Formula	System	Method	Remark	Substitutional platinum energy relative to the most stable platinum state there [eV]
Pt diffusion along the Rh(111)/Ti-terminated TiN(111) coincidence interface	16:13 heterointerface supercell, azimuthal angle 13.9°, misfit strain of -0.4% and -0.4% accommodated in TiN	GGA-PBEsol	the same calculation in r2SCAN missed its lab check; an idealized interface	0.00